Computed values

BN (F-43m), C on B's site next to interstitial H, in its lowest form at each charge by DFT-r2SCAN (remark: not checked against measurements) => charge-state transition level (0/2−) referenced to the VBM 4.91 eV, dε(0/-2)/dP, referenced to the VBM 19 meV/GPa, pressure derivative of the (0/-2) level depth below the conduction-band minimum -15 meV/GPa
3C-SiC (F-43m), I on C's site, charge +3, no free-carrier scattering, 1e20 defects/cm³ by r2SCAN + T-matrix and Boltzmann transport (remark: this method missed its lab check on dopants that give free carriers; the defect's scattering is probably a little low) => average phonon-defect relaxation rate 1/τ at 2 THz, force-constant change only 0.11 ns⁻¹, average phonon-defect relaxation rate 1/τ at 3 THz, force-constant change only 0.62 ns⁻¹, average phonon-defect relaxation rate 1/τ at 4 THz, force-constant change only 2.4 ns⁻¹, average phonon-defect relaxation rate 1/τ at 6 THz, force-constant change only 27 ns⁻¹, average phonon-defect relaxation rate 1/τ at 8 THz, force-constant change only 190 ns⁻¹, average phonon-defect relaxation rate 1/τ at 12 THz, force-constant change only 110 ns⁻¹
amorphous InGaZnO$_{4}$ with a low mass density of 4.75 g cm⁻³, O atom (bonded to 2 In and 1 Zn; 3.00 Å from the defect) at an O vacancy holding one H (charge -1; as H on metal; the missing O was bonded to 2 In and 1 Ga; nearest metals Ga at 1.7 Å, In at 1.9 Å, Ga at 3.3 Å, Zn at 3.6 Å and In at 3.7 Å) by DFT-r2SCAN (remark: such values missed their lab check; a learned potential made the glass; it may ionize in a larger cell; metals trap two of the electrons, and in HSE06 such forms are almost never as stable as charge +1) => ¹⁷O quadrupolar coupling constant C_Q 5.60 MHz, EFG asymmetry parameter η 0.36
the gas-phase dissociation TaO(OH)3⁻ → Ta(OH)3 + O⁻ by ωB97M-V//ωB97X-D3(BJ) (remark: not checked against measurements; the ion is at best metastable) => D(0 K) 6.20 eV
IrPdB (Fdd2), r2SCAN structure, axes c < a < b by DFT-PBEsol => specific Sharvin conductance, (001) plane 0.505 ×10¹⁵ S/m², specific Sharvin conductance, (100) plane 0.493 ×10¹⁵ S/m², specific Sharvin conductance, (010) plane 0.337 ×10¹⁵ S/m², specific Sharvin conductance, (110) plane 0.450 ×10¹⁵ S/m², specific Sharvin conductance, (101) plane 0.490 ×10¹⁵ S/m², specific Sharvin conductance, (011) plane 0.470 ×10¹⁵ S/m²
Al-doped polar orthorhombic (Pca2_1) ZrO$_{2}$ with Al on 6.25% of cation sites, compensating vacancies on 1.56% and uncompensated vacancies on 1.56% of the O sites, zero pressure, single Zr$_{30}$Al$_{2}$O$_{62}$ SQS realization, uniform (no nucleation or domain walls) switching through the tetragonal phase by DFT-r2SCAN (remark: not checked against measurements) => energy of the switched state referenced to the as-built state, dopants staying on the same sites 59.6 meV per formula unit, P$_{s}$ along c (ΔP/2) 46.3 μC/cm2
reaction 3 Rh(CH2CHCH2)(CO)2(g) + 4/3 Si3H8(g) → Rh3Si4(s) + 3 CH3CHCH2(g) + 6 CO(g) + 23/6 H2(g) by CCSD(T) with measured sublimation enthalpies and rev-vdW-DF2's formation energy of the solid => change in enthalpy on reaction, ΔH, at 298 K -6.52 eV
oxygen vacancy in amorphous Ga–Zn–O (Ga:Zn = 1:2), simulation cell of 156 atoms, sample ID 2 by r2SCAN + transition-state theory (remark: a learned potential made the glass; not checked against measurements; corrected for the glass's own relaxation) => activation energy for defect diffusion (charge +2, 100–400 °C) 1.78 eV, log10 of the Arrhenius prefactor of the diffusivity in cm²/s for charge +2 between 100 and 400 °C -2.2
zinc-blende GaAs (F-43m), interstitial Cu, charge +1, atom: As with 1 Cu at 2.50 Å and 4 Ga at 2.50 Å, 2.5 Å from the defect by PBEsol ΔSCF on r2SCAN geometries (remark: such values missed their lab check; one k-point can split like atoms by about 0.3 eV) => change in arsenic 3d binding energy from its perfect-crystal value 0.30 eV
InMe3 adsorbed on bare NiAl(110), coverage 1.08 per nm², reacted: split into InC2H6 (on Al and Ni) and CH3 (on Al and Ni), 1 In-C bond opened by rev-vdW-DF2 (remark: the same calculation in r2SCAN+rVV10 missed its lab check) => reactive adsorption energy E$_{ads}$ vs. gas-phase adsorbate (more negative = stronger binding) -1.54 eV
amorphous 2:1:2 indium-gallium-zinc oxide, O atom (neighbours Ga at 1.84 Å (which has 4 O), In at 2.07 Å (4 O), In at 2.26 Å (7 O); 2.46 Å from the defect) at an O vacancy (charge +1; the missing O was bonded to 1 In, 1 Ga and 1 Zn; nearest metals Zn at 1.8 Å, In at 1.9 Å, Ga at 2.4 Å, Zn at 3.0 Å and In at 3.3 Å) by DFT-r2SCAN (remark: a learned potential made the glass; this form is never the stable one in HSE06) => atomic s spin population ρ$_{s}$ in the PAW sphere 0.006 electrons, atomic p spin population (PAW sphere) 0.060 electrons
isolated system of one neutral sulfur atom and one neutral indium atom, lowest state found, E(AB) − E(A) − E(B) by scalar-relativistic ωB97M-V (remark: not checked against measurements) => E$_{int}$ at R = 0.25 Å 8330.6 eV, E$_{int}$ at R = 0.3 Å 5558.7 eV, E$_{int}$ at R = 0.35 Å 3836.3 eV, E$_{int}$ at R = 0.4 Å 2687.9 eV, E$_{int}$ at R = 0.5 Å 1435.9 eV, E$_{int}$ at R = 0.6 Å 843.2 eV
ion-pair production in the gas phase (e + Ni(CO)$_{3}$(PF$_{3}$) → Ni(CO)$_{3}$⁺ + PF$_{3}$⁻ + e) by PBE0-D3(BJ)//ωB97X-D3(BJ) (remark: not checked against measurements; the double hybrid and the other functionals disagree) => thermochemical onset at 0 K 9.20 eV
the aqueous cleavage of the Si-N bond of Si(NH2)3-N(SiH3)2 (a cluster model of silicon nitride) by OH⁻, 3 further explicit waters, etchant at 1 mol/L, associative path by DLPNO-CCSD(T)/CBS//B3LYP-D4 plus ωB97M-V/SMD solvation (remark: this method missed its lab check) => G(reactant complex) − G(separated reactants) at 25 °C 36.5 kJ mol⁻¹, Gibbs free energy of the first transition state (Si-O bond formation) relative to the separated reactants at 25 °C 66.4 kJ mol⁻¹, ΔG(INT) vs. separated reactants (adduct, 25 °C) 39.6 kJ mol⁻¹, ΔG‡(TS2) with respect to the separated reactants for Si–N bond scission at 25 °C 60.4 kJ mol⁻¹, Gibbs energy ΔG of the post-reactive complex relative to the reactants at infinite separation (25 °C) -19.7 kJ mol⁻¹
gallium nitride, defect pair of gallium-site indium and hydrogen at an interstitial site, charge +1, Cs symmetry, local vibrational mode: the 3rd highest of 6, a bend or wag of H across its bond to N by DFT-r2SCAN => mode kinetic energy fraction on the defect H 0.92, angle between the c axis and the displacement of the defect H atom 84 deg
single Au adatom on a freestanding 1T-HfS$_{2}$ monolayer by r2SCAN+rVV10 (remark: a shallow level, mostly set by the cell's size; depends on the cell's size; such values missed their lab check) => charge-state transition level (+/0) referenced to the VBM 1.38 eV, charge-state transition level (+/0) under the CBM 0.25 eV, charge-state transition energy E(+1/0) on the absolute vacuum scale -5.33 eV
Mo2BC (Cmcm), r2SCAN structure, axes c < a < b by HSE06 + Boltzmann transport with a constant mean free path (remark: the same calculation in r2SCAN missed its lab check; the lattice has imaginary phonons at 295 K in one or more functionals; so anisotropic that a polycrystal's value can lie far from the mean) => weak-field ordinary Hall coefficient at 295 K with the magnetic field along the a axis -1.72 ×10⁻¹⁰ m³/C, ordinary Hall coefficient for B ∥ b and ω$_{cτ}$ ≪ 1 at 295 K (R$_{H}$ < 0 for electrons) -1.69 ×10⁻¹⁰ m³/C, ordinary part of the weak-field Hall coefficient at 295 K for H//c (R$_{H}$ < 0 if electron-like) -2.72 ×10⁻¹⁰ m³/C, directional mean of the ordinary Hall coefficient for ω$_{cτ}$ ≪ 1 at 295 K (R$_{H}$ < 0 for electrons) -2.04 ×10⁻¹⁰ m³/C
the reaction CoCl* + H* → Co* + HCl* on Co/Si-terminated CoSi(100) by rev-vdW-DF2 (remark: this method puts whole depositions too far uphill) => ΔE$_{rxn}$ (species adsorbed separately) 1.71 eV
clean Rh(111), intact adsorbed CO, adsorbed at a surface density of 1.01 × 10¹⁴ per cm² by r2SCAN on r2SCAN+rVV10 geometries => work function Φ of the adsorbate/substrate system 5.54 eV
bare W(110), Si atom (bonded to O and 3 C) of intact adsorbed SiMe3(OMe), coverage 0.88 per nm² by PBEsol ΔSCF on r2SCAN+rVV10 geometries (remark: not checked against measurements; the hole is probably overscreened in this small cell) => core-level Si 2p3/2 binding-energy shift (relative to Si bonded to O and 3 C in gaseous SiMe3(OMe), after adding the adsorbate-free surface's work function) 0.15 eV
surface of dried amorphous SiO$_{2}$, with exposed Si atoms under strain and 1.4 free OH per square nanometre, surface Si atom (bonded to 4 O, and to O of the adsorbate; 1.5 Å below the adsorbate-free surface's top heavy atom) beside intact adsorbed butanal, adsorbed at a surface density of 0.69 × 10¹⁴ per cm² by r2SCAN ΔSCF on r2SCAN+rVV10 geometries (remark: its lab check passed, but had no case like this; one small patch, and a learned potential made the glass; the surface is metastable, as it has a lower form; at best metastable, as a reacted form is lower) => Si 2p3/2 XPS binding energy referred to the vacuum level of the surface before adsorption and calibrated to a single measured peak 109.53 eV, Si 2p3/2 core-level shift with respect to the substrate line 0.72 eV, initial-state term of ΔE$_{B}$(Si 2p3/2) relative to the substrate line 0.97 eV, relaxation contribution to the Si 2p3/2 chemical shift with respect to the substrate peak -0.25 eV
isolated system of one neutral scandium atom and one neutral tellurium atom, lowest state found, E(AB) − E(A) − E(B) by scalar-relativistic MP2 (remark: not checked against measurements) => E$_{int}$ at R = 2 Å -0.223 eV, E$_{int}$ at R = 2.2 Å -2.618 eV
clean Cu(111) vs. amorphous SiO$_{2}$ with 4.1 OH/nm², initial uptake of Hf(NO3)4 after the inhibitor bis(dimethylamino)dimethylsilane (100 Pa; a layer with a one-molecule gap in each cell wherever it stays), gas-phase precursor at a pressure of 10 Pa by transition-state theory on optB88-vdW//r2SCAN+rVV10 (no better than guessing on published processes) (remark: r2SCAN+rVV10 missed its lab check on sticking probabilities; first steps on ideal surfaces, not a film's selectivity; one patch of a glass that a learned potential made; the slab has a lower form; this approach missed its lab check on selectivity; uptake on Cu(111) may be too high; uptake on SiO2 may be too high) => log10 of the uptake selectivity for Cu(111) over SiO$_{2}$ (ratio of rates) at 150 °C 0.0, log10 of the uptake selectivity for Cu(111) over SiO$_{2}$ (ratio of rates) at 250 °C 0.2, log10 of the uptake selectivity for Cu(111) over SiO$_{2}$ (ratio of rates) at 350 °C 0.9
amorphous In-Ga-Zn oxide (In:Ga:Zn = 1:3:2), O atom (neighbours Ga at 1.86 Å (which has 4 O), Zn at 1.89 Å (3 O), Ga at 1.99 Å (5 O); 2.43 Å from the defect) at interstitial H (charge 0; as H on metal; nearest metals Zn at 1.7 Å, Zn at 1.9 Å, Zn at 2.7 Å, In at 2.8 Å and Zn at 2.8 Å) by DFT-r2SCAN (remark: a learned potential made the glass; this form is never the stable one in HSE06) => isotropic ¹⁷O hyperfine constant a$_{iso}$ -22.5 MHz, ¹⁷O hyperfine coupling A$_{xx}$ (smallest-magnitude principal value) -5.2 MHz, ¹⁷O hyperfine principal value (intermediate in magnitude) -5.4 MHz, principal value of A(¹⁷O) with the largest magnitude -57.0 MHz
amorphous 1:1:4 indium-gallium-zinc oxide, Zn atom (bonded to 4 O at 1.93 to 2.00 Å), pristine structure from quench run 1 by LAK on r2SCAN geometries (remark: such values missed their lab check; a learned potential made the glass) => ⁶⁷Zn quadrupolar coupling constant C_Q 14.5 MHz
Cu (Fm-3m), F-O pair (F on Cu's site and interstitial O), 108-site supercell, 3.26 Å apart, sharing 1 host neighbour, O beside 6 Cu by PBEsol on rescaled r2SCAN geometries (remark: not checked against measurements; the interaction reaches far, so further shells and periodic images may matter) => E$_{b}$ (positive if bound) 0.035 eV
bare β-Si3N4(0001), surface Si atom (bonded to 3 N, and to C of the adsorbate; 0.2 Å below the adsorbate-free surface's top heavy atom; one of 3 alike) beside reacted AlMe3 (split into Al (on N) and 3 × CH3 (on Si)), coverage 0.67 per nm² by HSE06 ΔSCF on r2SCAN+rVV10 geometries (remark: its lab check passed, but had no case like this; the surface is metastable, as it has a lower form; other products may be lower) => Si 2p3/2 XPS binding energy referred to the vacuum level of the surface before adsorption and calibrated to a single measured peak 107.03 eV, Si 2p3/2 core-level shift with respect to the substrate line 0.22 eV
aqueous conversion of [Co(C2H3N4)(H2O)5]⁺ (octahedral, quartet, ligand bound by 1 ring N) to [Co(C2H4N4)(OH)(H2O)4]⁺ (octahedral, quartet, ligand bound by 1 ring N, protonated at ring N), balanced by liquid water; ligand, in any protonation state: 3-amino-1,2,4-triazole by ωB97M-V/SMD//B3LYP-D4 with no outer waters (remark: not checked against measurements) => Gibbs energy change under standard-state conditions at 25 °C 8.5 kJ mol⁻¹
aqueous-phase conversion of [Si(C$_{6}$H$_{4}$O$_{2}$)(OH)$_{3}$]⁻ to [SiO(C$_{6}$H$_{4}$O$_{2}$)(OH)$_{2}$]²⁻ with release of H⁺, ligand, in any protonation state: catecholate by ωB97M-V/SMD//B3LYP-D4 with 12 explicit outer waters (remark: this method missed its lab check; the method's mean absolute error on like measurements is 1.6 log units) => negative base-10 logarithm of the acid dissociation constant at 25 °C 12.6, ΔG° of reaction at 25 °C 71.6 kJ mol⁻¹
superlattice of alternating rutile TiO$_{2}$ and ZrO$_{2}$ layers in the (100) orientation, 2/2 cation-layer stacking, stress-free Pc structure by r2SCAN+rVV10 (remark: not checked against measurements) => mean distance between titanium and its coordinating neighbours 1.930 Å, min. Ti bond length 1.844 Å, effective coordination number (ECoN) of Ti 5, largest titanium shift from the ideal position 0.24 Å, mean distance between zirconium and its coordinating neighbours 2.087 Å, min. Zr bond length 2.070 Å
O_i at the asymmetric 77° GB (9 $\bar{5}$ $\bar{4}$ $\bar{3}$)/($\bar{3}$ 8 $\bar{5}$ $\bar{7}$), hcp Ru, site ranked 10 of 116 by stability with a machine-learned interatomic potential (1 = most stable), 1.09 solute atoms/nm² by r2SCAN + Landauer transport (remark: this method missed its lab check on pure metals' clean boundaries) => increase in resistance-area product over the clean boundary 0.027 fΩ m², RA product 0.731 fΩ m², mean reflection coefficient for electrons arriving from the (9 $\bar{5}$ $\bar{4}$ $\bar{3}$) grain 52.0 %, mean reflection coefficient for electrons arriving from the ($\bar{3}$ 8 $\bar{5}$ $\bar{7}$) grain 55.6 %, Landauer–Büttiker conductance per unit area 0.7360 ×10¹⁵ S/m²
ZrAl (Cmcm), jump of one host Zr atom into a neighboring Zr vacancy, 3.36 Å jump with fractional vector 0.5, -0.18, 0.5 by RPBE + a wind-force scattering model (remark: the same calculation in r2SCAN missed its lab check; its sign is often wrong in transition metals) => K (= Z*$_{w}$·ρ, j ∥ jump direction, negative along the electron flow) 168 μΩ-cm